First-principles data

Formula, System, Functional, Remark, Zr 3d core-level shift relative to the perfect crystal [eV], Initial-state Zr 3d binding-energy shift with respect to the pristine crystal [eV], Final-state term of the Zr 3d CLS (referenced to the defect-free bulk) [eV]
baddeleyite (ZrO2), "vacancy-scandium pair (V_O–Sc_Zr), charge -1, on the O site with 4 Zr at 2.15 to 2.27 Å, atom: Zr with 6 O at 2.07 to 2.23 Å, 2.2 Å from the defect", r2SCAN ΔSCF, "such values missed their lab check, which had only other elements", -1.20, -0.64, -0.56